Simulation summary

1. GaCd$_2$AgSe$_2$S$_2$ (Pm, monoclinic): r²SCAN+rVV10 Ga 4p orbital occupancy per atom 1.6, Se 4p orbital occupancy per atom 4.9, occupied Se 4p band center relative to the Fermi level -3.41 eV, S 3p orbital occupancy per atom 5.0, occupied S 3p band center relative to the Fermi level -3.61 eV
2. Pd$_5$Mg$_4$Sb$_4$ (R3m, rhombohedral): r2SCAN Pd 4d orbital occupancy per atom 9.5, occupied Pd 4d band center relative to the Fermi level -3.47 eV, Sb 5s orbital occupancy per atom 1.7, occupied Sb 5s band center relative to the Fermi level -9.77 eV, Sb 5p orbital occupancy per atom 3.9, occupied Sb 5p band center relative to the Fermi level -3.38 eV
3. Ga$_4$Ir$_3$Ru (I4/mmm, tetragonal): r2SCAN Ga 4p orbital occupancy per atom 2.1, occupied Ga 4p band center relative to the Fermi level -5.10 eV
4. ZnSr$_3$Ba$_4$ (P4/mmm, tetragonal): r2SCAN Ba 5p orbital occupancy per atom 6.0, occupied Ba 5p band center relative to the Fermi level -14.56 eV, Zn 3d orbital occupancy per atom 10, occupied Zn 3d band center relative to the Fermi level -7.13 eV